Computed values

We ran r2SCAN+rVV10 on Ca8BiSb5 (I-4) and found that its states at the Fermi level is 0.69 per eV per atom.